Simulation summary

orthorhombic La<sub>6</sub>Co<sub>5</sub>GeC<sub>5</sub> (space group Pmmm) by DFT (r2SCAN) => volume per atom 19 Å^3/atom
tetragonal Y<sub>2</sub>IrO<sub>5</sub> (space group P-4m2) by DFT (r2SCAN) => volume per atom 13 Å^3/atom
monoclinic MnAlB (space group C2/m) by DFT (r2SCAN) => volume per atom 10 Å^3/atom
triclinic Mn<sub>2</sub>(NH<sub>3</sub>)(NH<sub>2</sub>)N (space group P-1) by r²SCAN+rVV10 => volume per atom 8 Å^3/atom
orthorhombic ReBr<sub>2</sub>Cl<sub>2</sub> (space group Fdd2) by r²SCAN+rVV10 => volume per atom 25 Å^3/atom
orthorhombic Hf<sub>3</sub>IrC<sub>2</sub> (space group Cmcm) by DFT (r2SCAN) => volume per atom 14 Å^3/atom
trigonal ScIn<sub>5</sub>O<sub>4</sub> (space group P-3) by DFT (r2SCAN) => volume per atom 17 Å^3/atom
monoclinic Hf<sub>2</sub>NiGe (space group P2<sub>1</sub>/m) by DFT (r2SCAN) => volume per atom 17 Å^3/atom
triclinic YNb<sub>3</sub>C<sub>3</sub> (space group P1) by DFT (r2SCAN) => volume per atom 14 Å^3/atom
monoclinic Ba<sub>3</sub>Ni<sub>3</sub>As<sub>4</sub> (space group C2/m) by DFT (r2SCAN) => volume per atom 25 Å^3/atom
monoclinic ZrVTe<sub>4</sub> (space group P2/m) by r²SCAN+rVV10 => volume per atom 28 Å^3/atom
trigonal LiHgPb<sub>2</sub> (space group P-3m1) by DFT (r2SCAN) => volume per atom 26 Å^3/atom